{"formula": "Ba3In2Ge2", "sg": "Immm", "case": "(100) surface, 8.9 Å film", "xc": "DFT-r2SCAN", "calculated energy gap [eV]": 0.00}